Co3Pd (space group P-6m2, No. 187) by mBEEF → magnetic moment 1.42 μB per atom
HgTl4P4Te (space group R3m) by MACE-MPA-0 (machine-learned potential) (remark: without LO-TO splitting) → highest zone-center phonon 288 cm⁻¹
GeF4 (space group C2/c), +3% biaxial strain in the (010) plane, other dimensions held by GAM → electron effective mass 0.78 electron masses
Sc2Ni3 (space group Cmce, No. 64) by DFT-PBEsol → lowest optical phonon at the zone centre (negative if imaginary) 47.68 cm⁻¹